Simulation summary

## Co-site Cl at the commensurate B20 CoSi(001)/TiN(111) heterointerface, Ti-terminated on the TiN side, one solute per 1.15 nm² of interface, lattice-matched at 6:15 surface cells with a 0° twist, mismatch strain of 1.5% and -2.4% taken up by TiN
RPBE results
remark: the same calculation in r2SCAN missed its lab check; an idealized interface, with no sites tried inside the TiN; the interface was relaxed in a higher electronic state; the conductor would break within itself first
change in Griffith work of interfacial separation per solute atom (Rice-Wang, negative if embrittling), solute on the CoSi fracture surface: -3.76 eV

## interstitial O at the (101)[010] symmetric tilt grain boundary in θ-CuAl₂, 0.92 nm² per solute atom
r²SCAN results
remark: not checked against measurements; a lower structure of the clean boundary exists
Rice-Wang change in work of separation per solute atom, solute left in its as-cleaved position (negative if embrittling): 0.46 eV
change in work of separation per area, solute retained at the site exposed by cleavage: 0.08 J m⁻²
free-surface segregation energy from an interstitial site in bulk CuAl₂ (negative if bound), solute left where the cleavage finds it: -0.09 eV

## Cl substituting for Ni at the Σ3 (111)[1-10] symmetric tilt grain boundary in fluorite NiSi2, one solute atom per 0.88 nm²
GGA-PBEsol results
remark: not checked against measurements
change in Griffith work of interfacial separation per solute atom (Rice-Wang, negative if embrittling), solute at the energetically preferred site on either fracture surface: -2.06 eV

## Al at the (11-22)[1-100] symmetric tilt grain boundary in hcp Ru, one solute atom per 0.95 nm²
r²SCAN results
remark: only its sign was checked against measurements; the host has moments that may be an artifact
change in Griffith work of interfacial separation per solute atom (Rice-Wang, negative if embrittling), solute at the energetically preferred site on either fracture surface: -0.89 eV
change in ideal work of separation per area, solute in its most stable free-surface site on either side: -0.15 J m⁻²

## Co at the coincidence boundary between Ru (0001) and WC-prototype TaN (0001) terminated by N, one solute per 1.01 nm² of interface, lattice-matched at 16:13 surface cells with a 13.9° twist, mismatch strain of 2.2% and 2.2% taken up by TaN
GGA-PBEsol results
remark: the same calculation in r2SCAN missed its lab check; an idealized interface, with no sites tried inside the TaN; the fracture surfaces are metastable
Rice-Wang ΔW_sep per solute, solute retained on the cleaved Ru surface (< 0 embrittling): 0.12 eV

## C segregant at the N-terminated Mo(110)/WC-type TaN(0001) coincidence interface, one solute per 1.05 nm² of interface, lattice-matched at 15:14 surface cells with a 0.4° twist, mismatch strain of 1.4% and -0.7% taken up by TaN
RPBE results
remark: the same calculation in r2SCAN missed its lab check; an idealized interface, with no sites tried inside the TaN; the fracture surfaces are metastable
change in Griffith work of interfacial separation per solute atom (Rice-Wang, negative if embrittling), solute on the TaN fracture surface: 1.73 eV

## F solute atom at the Σ3 (112) symmetric tilt grain boundary about [11̄0] in fcc Ir, 0.72 nm² per solute atom
r²SCAN results
remark: only its sign was checked against measurements
Rice-Wang change in work of separation per solute atom, solute left in its as-cleaved position (negative if embrittling): -1.77 eV
change in work of separation per area, solute retained at the site exposed by cleavage: -0.39 J m⁻²

## Sn at the Σ7 (321)/[1̄11] symmetric tilt GB in bcc Mo, 0.93 nm² per solute atom
RPBE results
remark: only its sign in r2SCAN was checked against measurements
change in Griffith work of interfacial separation per solute atom (Rice-Wang, negative if embrittling), solute at the energetically preferred site on either fracture surface: -1.74 eV

## Mn substituting for Al at the Σ3 (112)[11̄0] symmetric tilt grain boundary in L1_2 Al₃Sc, 1.64 nm² per solute atom
RPBE results
remark: not checked against measurements; the cut leaves faces that lie above the crystal's plain ones
change in Griffith work of interfacial separation per solute atom (Rice-Wang, negative if embrittling), solute at the energetically preferred site on either fracture surface: -0.51 eV

## S-for-Sc substitution at the coincidence-type interphase boundary between (111)-oriented Al₃Sc and (0001)-oriented Ru, 1 solute per 0.87 nm², 3:13 surface unit cell match, twist angle 16.1°, Ru strain 2.7% and 2.7%
RPBE results
remark: the same calculation in r2SCAN missed its lab check; an idealized interface, with no sites tried inside the Ru; the conductor would break within itself first
Rice-Wang ΔW_sep per solute, solute retained on the cleaved Ru surface (< 0 embrittling): -1.42 eV

## fcc Cu symmetric tilt Σ5 (310)/[001] GB with Co solute, 0.81 nm² per solute atom
GGA-PBEsol results
remark: only its sign in r2SCAN was checked against measurements
Rice-Wang change in work of separation per solute atom, solute left in its as-cleaved position (negative if embrittling): 0.30 eV

## S substituting for Si at the coincidence interface of tetragonal MoSi2(110) with β-Si3N4(0001), one solute per 0.53 nm² of interface, lattice-matched at 3:1 surface cells with a 29.9° twist, mismatch strain of 3.1% and 2.8% taken up by Si₃N₄
GGA-PBEsol results
remark: the same calculation in r2SCAN missed its lab check; an idealized interface, with no sites tried inside the Si3N4; the fracture surfaces are metastable
change in Griffith work of interfacial separation per solute atom (Rice-Wang, negative if embrittling), solute on the MoSi₂ fracture surface: 0.35 eV

## Al at the coincidence interface of Rh(111) with bcc Ta(110), one solute atom per 0.75 nm², matched at 6:5 surface cells, rotated by 19.5°, Ta strained by -0.4% and -2.4%
RPBE results
remark: the same calculation in r2SCAN missed its lab check; an idealized interface, with no sites tried inside the Ta; the conductor would break within itself first
Rice-Wang ΔW_sep per solute, solute retained on the cleaved Rh surface (< 0 embrittling): -0.16 eV

## W at the coincidence interface of Ru(0001) with N-terminated wurtzite AlN(000-1), one solute atom per 0.76 nm², matched at 4:3 surface cells, rotated by 30°, AlN strained by 0.5% and 0.5%
GGA-PBEsol results
remark: the same calculation in r2SCAN missed its lab check; an idealized interface, with no sites tried inside the AlN
Rice-Wang ΔW_sep per solute, solute retained on the cleaved Ru surface (< 0 embrittling): 0.25 eV

## boron at the coincidence-lattice interface of molybdenum (110) with the oxygen-terminated (0001) face of α-quartz SiO₂, one solute per 1.19 nm² of interface, lattice-matched at 17:6 surface cells with a 4.7° twist, mismatch strain of -0.9% and -4.3% taken up by SiO₂
r²SCAN results
remark: this method missed its lab check; an idealized interface, with no sites tried inside the SiO2; the partner has distorted; the conductor would break within itself first; the fracture surfaces are metastable; the bare oxygen-rich face may have a lower form
Rice-Wang ΔW_sep per solute, solute retained on the cleaved Mo surface (< 0 embrittling): -0.78 eV
change in work of separation per unit area (solute on the Mo fracture surface): -0.10 J m⁻²

## Si-site Ti at the (110) twin boundary in NiSi (MnP structure type), 0.68 nm² per solute atom
r²SCAN results
remark: not checked against measurements; the fracture surfaces are metastable
change in Griffith work of interfacial separation per solute atom (Rice-Wang, negative if embrittling), solute at the energetically preferred site on either fracture surface: 0.29 eV
change in ideal work of separation per area, solute in its most stable free-surface site on either side: 0.07 J m⁻²
surface segregation energy from a substitutional site in bulk NiSi, solute at its most stable site on either fracture surface (negative if bound): -0.66 eV

## interstitial H at the coincidence interface of tetragonal MoSi2(110) with two sheets of graphene, solute coverage of one atom per 0.71 nm², surface unit cells matched 4:13, relative rotation 13.9°, 2.1% and 1.8% strain on graphene
rev-vdW-DF2 results
remark: the same calculation in r2SCAN missed its lab check; an idealized interface, with no sites tried inside the graphene
Rice–Wang ΔW_sep per solute atom (solute on the graphene fracture surface, < 0 if embrittling): 1.38 eV

## Cd at the (112̄1)[11̄00] symmetric tilt grain boundary of hcp Ti, 0.74 nm² per solute atom
r²SCAN results
remark: only its sign was checked against measurements; the host has moments that may be an artifact
change in Griffith work of interfacial separation per solute atom (Rice-Wang, negative if embrittling), solute at the energetically preferred site on either fracture surface: -1.14 eV
change in ideal work of separation per area, solute in its most stable free-surface site on either side: -0.25 J m⁻²

## Cl substituting for Al at the coincidence interface of NiAl(110) with bcc Ta(110), one solute atom per 0.70 nm², matched at 2:3 surface cells, rotated by 0°, Ta strained by 0.1% and 0.1%
RPBE results
remark: the same calculation in r2SCAN missed its lab check; an idealized interface, with no sites tried inside the Ta; the conductor would break within itself first
change in Griffith work of interfacial separation per solute atom (Rice-Wang, negative if embrittling), solute on the NiAl fracture surface: -2.18 eV

## P substituting for Al at the coincidence interface of RuAl(110) with Ti-terminated TiN(111), one solute atom per 1.64 nm², matched at 13:21 surface cells, rotated by 11.3°, TiN strained by 1.7% and -1.2%
GGA-PBEsol results
remark: the same calculation in r2SCAN missed its lab check; an idealized interface, with no sites tried inside the TiN; the conductor would break within itself first
change in Griffith work of interfacial separation per solute atom (Rice-Wang, negative if embrittling), solute on the RuAl fracture surface: 0.11 eV

## interstitial N at the coincidence interface of Al-terminated θ-CuAl2(001) with Ti(0001), 1 solute per 1.08 nm², 3:15 surface unit cell match, twist angle 15°, Ti strain 0.1% and -3.6%
r²SCAN results
remark: this method missed its lab check; an idealized interface, with no sites tried inside the Ti; the partner has distorted; the host has moments that may be an artifact; the interface was relaxed in a higher electronic state; may not be fully relaxed; the conductor would break within itself first
change in Griffith work of interfacial separation per solute atom (Rice-Wang, negative if embrittling), solute on the CuAl₂ fracture surface: 1.78 eV
solute-induced change in the work of separation per unit area, with the solute left on the CuAl₂ fracture surface: 0.26 J m⁻²

## Cl substituting for Si at the coincidence interface of Si-terminated CoSi2(111) with two sheets of graphene, solute coverage of one atom per 1.10 nm², surface unit cells matched 3:7, relative rotation 10.9°, 0.1% and 0.1% strain on graphene
RPBE+D4 results
remark: the same calculation in r2SCAN missed its lab check; an idealized interface, with no sites tried inside the graphene
change in Griffith work of interfacial separation per solute atom (Rice-Wang, negative if embrittling), solute on the CoSi₂ fracture surface: -0.18 eV

## boron at the coherent Rh(111)//Ru(0001) interphase boundary, 1 solute per 0.75 nm², 1:1 surface unit cell match, twist angle 0°, Ru strain -0.6% and -0.6%
r²SCAN results
remark: this method missed its lab check; an idealized interface, with no sites tried inside the Ru; the host has moments that may be an artifact; the conductor would break within itself first
Rice-Wang ΔW_sep per solute, solute retained on the cleaved Ru surface (< 0 embrittling): 0.16 eV
change in work of separation per unit area (solute on the Ru fracture surface): 0.03 J m⁻²

## Al substituting for Co at the coincidence interface of Si-terminated CoSi2(111) with Ti(0001), one solute atom per 0.86 nm², matched at 7:12 surface cells, rotated by 10.9°, Ti strained by -2.2% and -2.2%
r²SCAN results
remark: this method missed its lab check; an idealized interface, with no sites tried inside the Ti; the partner has distorted; the fracture surfaces are metastable; the host has moments that may be an artifact; the interface was relaxed in a higher electronic state; the conductor would break within itself first
change in Griffith work of interfacial separation per solute atom (Rice-Wang, negative if embrittling), solute on the CoSi₂ fracture surface: -1.32 eV
solute-induced change in the work of separation per unit area, with the solute left on the CoSi₂ fracture surface: -0.25 J m⁻²

## S segregant at the Ta-terminated Ir(111)/WC-type TaN(0001) coincidence interface, one solute per 1.02 nm² of interface, lattice-matched at 16:13 surface cells with a 13.9° twist, mismatch strain of 2.7% and 2.7% taken up by TaN
GGA-PBEsol results
remark: the same calculation in r2SCAN missed its lab check; an idealized interface, with no sites tried inside the TaN; the conductor would break within itself first
change in Griffith work of interfacial separation per solute atom (Rice-Wang, negative if embrittling), solute on the TaN fracture surface: -5.30 eV

## S substituting for Al at the coincidence interface of NiAl(110) with two sheets of graphene, one solute atom per 1.04 nm², matched at 9:20 surface cells, rotated by 30°, graphene strained by 0.8% and -1.2%
RPBE+D4 results
remark: the same calculation in r2SCAN missed its lab check; an idealized interface, with no sites tried inside the graphene
change in Griffith work of interfacial separation per solute atom (Rice-Wang, negative if embrittling), solute on the NiAl fracture surface: -0.01 eV

## interstitial H at the Σ9 (221)[1-10] symmetric tilt grain boundary in fluorite CoSi2, 1.27 nm² per solute atom
r²SCAN results
remark: not checked against measurements
change in Griffith work of interfacial separation per solute atom (Rice-Wang, negative if embrittling), solute at the energetically preferred site on either fracture surface: -0.67 eV
change in ideal work of separation per area, solute in its most stable free-surface site on either side: -0.08 J m⁻²
FS segregation energy of the solute from an interstitial site in bulk CoSi₂, minimum-energy site on either fracture surface (negative = bound): -1.36 eV

## sulfur on Ni sites in the NiAl(110) / Si-terminated 3C-SiC(111) coincidence interface, one solute per 1.16 nm² of interface, lattice-matched at 10:14 surface cells with a 10.9° twist, mismatch strain of 1.4% and -0.6% taken up by SiC
RPBE results
remark: the same calculation in r2SCAN missed its lab check; an idealized interface, with no sites tried inside the SiC; includes a transfer of charge that parted faces wouldn't have
change in Griffith work of interfacial separation per solute atom (Rice-Wang, negative if embrittling), solute on the SiC fracture surface: -1.65 eV

## Al (fcc) sigma-9 (221)[11̄0] symmetric tilt boundary containing Hg, 0.96 nm² per solute atom
r²SCAN results
remark: only its sign was checked against measurements
change in Griffith work of interfacial separation per solute atom (Rice-Wang, negative if embrittling), solute at the energetically preferred site on either fracture surface: -0.59 eV
change in ideal work of separation per area, solute in its most stable free-surface site on either side: -0.10 J m⁻²

## interstitial C at the coincidence interface of C54 TiSi2(001) with Si-terminated 3C-SiC(111), a single solute atom per 0.59 nm², 3:7 in-plane cell ratio, misoriented by 10.7°, SiC strained 1.6%/1%, shortest axis taken as a and longest as c
r²SCAN results
remark: this method missed its lab check; an idealized interface, with no sites tried inside the SiC
change in Griffith work of interfacial separation per solute atom (Rice-Wang, negative if embrittling), solute on the TiSi₂ fracture surface: -0.11 eV
solute-induced change in the work of separation per unit area, with the solute left on the TiSi₂ fracture surface: -0.03 J m⁻²

## Ti at the coincidence interface of Mo(001) with TiN(001), one solute atom per 0.79 nm², matched at 8:9 surface cells, rotated by 45°, TiN strained by -0.7% and -0.7%
r²SCAN results
remark: this method missed its lab check; an idealized interface, with no sites tried inside the TiN
Rice-Wang ΔW_sep per solute, solute retained on the cleaved Mo surface (< 0 embrittling): -0.06 eV
change in work of separation per unit area (solute on the Mo fracture surface): -0.01 J m⁻²

## S substituting for Si at the coincidence interface of B20 CoSi(001) with Ta-terminated WC-type TaN(0001), one solute per 1.54 nm² of interface, lattice-matched at 8:21 surface cells with a 0° twist, mismatch strain of -0.5% and -1.5% taken up by TaN
RPBE results
remark: the same calculation in r2SCAN missed its lab check; an idealized interface, with no sites tried inside the TaN; the interface was relaxed in a higher electronic state; the host has moments that may be an artifact; the conductor would break within itself first
change in Griffith work of interfacial separation per solute atom (Rice-Wang, negative if embrittling), solute on the CoSi fracture surface: -0.63 eV